Formula  Space group  System  Theory  Remark  ¹⁷O nuclear quadrupole coupling e²Qq/h [MHz]  Spin density integrated over the atom's Voronoi cell [electrons]
HfO₂  Pca2₁  Lu-on-Hf substitution (Lu_Hf), charge +1, spin 1, about C1 symmetry, nucleus: O with 2 Hf at 2.12 to 2.16 Å, 1 Lu at 2.35 Å and 1 O at 2.36 Å, with the most spin  r2SCAN on HSE06 geometries  a lower, rearranged state exists; the electron may be partly the host's own  -8.81  0.548